DFT results

In experiments on Cu on ZrO2, the work of adhesion is 0.65 J/m² (liquid metal). When the polar orthorhombic hafnia-structured ZrO2(100)/Cu(111) interface is calculated with r²SCAN+rVV10 (remark: this method failed a lab check: a work of adhesion's change between two substrates), the work of separation is 0.98 J m⁻², the interfacial work of adhesion (bounded above by 2γ of the metal) is 0.98 J m⁻² and the contact angle (CA) is 118 deg.
When P in place of As at the interface of Al0.5Ga0.5As on GaAs(001) (1.56×10¹⁴ per cm²) is calculated with HSE06, the E(As site, bulk GaAs) − E(main interface site) is 0.06 eV, the energy of the As-site substitutional defect in the first atomic layer on the GaAs side, relative to the primary interface site is 0.03 eV, the dopant energy on the As lattice site in the second Al0.5Ga0.5As atomic layer from the interface, relative to the primary interface site is 0.00 eV and the E(As site, bulk Al0.5Ga0.5As) − E(main interface site) is 0.00 eV.
When an AlP(100)/cubic ZnS(100) stack, fit 2 is calculated with r²SCAN+rVV10 with HSE06 band edges, the valence band lineup (AlP measured from ZnS) is 0.26 eV.
When ErZn12 on top of 4H-SiC(000-1) is calculated with r²SCAN with HSE06 band edges (remark: this method failed its lab check; 4f levels left out), the electron barrier height is 2.75 eV and the hole barrier height is 0.38 eV.
When a VIr3(100)/cubic CdS(100) Schottky contact is calculated with r²SCAN+rVV10 with HSE06 band edges (remark: this method failed a lab check: a barrier's change between two metals on one substrate), the electron barrier height is 0.74 eV and the hole barrier height is 1.37 eV.
We ran r²SCAN+rVV10 with HSE06 band edges on P-4m2 Si3Ge(112) [diamond structure (110)] on F-43m GaAs(110) (remark: not checked against measurements) and found that its valence band lineup (Si3Ge measured from GaAs) is -0.01 eV and its conduction band lineup (Si3Ge measured from GaAs) is -0.50 eV.
When the junction between Ga0.5625Al0.4375N and In0.0625Al0.6875Ga0.25N, (10−10) orientation, at the in-plane lattice constant of AlN is calculated with HSE06+SOC (remark: this method failed a lab check: barrier for holes), the valence band lineup (Ga0.5625Al0.4375N measured from In0.0625Al0.6875Ga0.25N) is 0.059 eV.
When Fm-3m LaH2(110) on Cmmm BiTi8O7(010) is calculated with r²SCAN+rVV10, the work of separation is 1.20 J m⁻², the minimum distance across the interface d_min is 1.94 Å and the ΔΦ (LaH2 relative to BiTi8O7) is -1.37 eV.